| Compound | Case | Method | Remark | Result |
|---|---|---|---|---|
| an isolated pair of neutral Li and Ni atoms | lowest electronic state found | scalar-relativistic r²SCAN | - | HOMO energy at 1.3 Å -3.93 eV; HOMO energy at 1.4 Å -4.49 eV; HOMO energy at 1.5 Å -4.54 eV; HOMO energy at 1.6 Å -4.35 eV; HOMO energy at 1.8 Å -3.74 eV |
| SiClI adspecies on the Si termination of tetragonal WSi2(112) | - | RPBE//rev-vdW-DF2 | the same calculation in rev-vdW-DF2 missed its lab check | E_f (vs. HCl(g), SiH4(g), HI(g), H2(g)) -1.56 eV |
| Ru in place of one Si atom in the top plane of the Si-terminated Mo3Si(110) surface | - | r²SCAN+rVV10 on rescaled rev-vdW-DF2 geometries | the same calculation in rev-vdW-DF2 missed its lab check on pure metals | substitution energy E_sub (Ru on the Si site, elemental solid reference states) 2.56 eV; energy of segregation from the corresponding site 3.2 Å deep to this site (negative if favorable) 0.64 eV |
| Al substituting for Co at the Σ3 (112)[1-10] symmetric tilt grain boundary in fluorite CoSi2 | 0.96 solute atoms/nm² | DFT-PBEsol | not checked against measurements | lowest segregation energy relative to the same kind of site in bulk CoSi2 (negative if bound) -0.63 eV |
| gas-phase dissociation GeCl3(NHMe) → GeCl3 + NHMe | - | B2GP-PLYP-D3(BJ)//ωB97X-D3(BJ) | not checked against measurements | energy required to break the bond at T = 0 K 3.36 eV |
| amorphous InGaO_x (In/Ga = 1/5) | Ga atom (neighbours O at 1.96, 2.02, 2.04, 2.06 and 2.23 Å; H at 1.61 Å; nearest metal Ga at 2.99 Å; 1.61 Å from the defect) at interstitial H (charge -1; as H on metal; nearest metals Ga at 1.6 Å, Ga at 2.6 Å, Ga at 3.1 Å, Ga at 3.2 Å and Ga at 3.3 Å) | LAK on r²SCAN geometries | such values missed their lab check; a learned potential made the glass; usually not the lowest form at this charge | nuclear quadrupole coupling constant C_Q of ⁷¹Ga -14.7 MHz; quadrupolar asymmetry 0.26 |
| dissociative electron attachment to gas-phase MoOCl4 yielding MoOCl3⁻ + Cl | - | ωB97M-V//ωB97X-D3(BJ) | not checked against measurements; unsure, as CCSD(T) disagrees | thermodynamic threshold (T = 0 K) -1.41 eV |
| B4 zinc monoxide | C_{O}, charge +1, spin 3/2, about C3v symmetry, nucleus: Zn with 4 O at 1.97 Å, 3.24 Å from the atom with the most spin | hybrid DFT (HSE06) | this charge is never the stable one; the isotropic part lacks core polarization | a_iso(⁶⁷Zn) -2.05 MHz; Zn-67 anisotropic HFCC A_dip (A∥ = A_iso + 2A_dip) 0.11 MHz |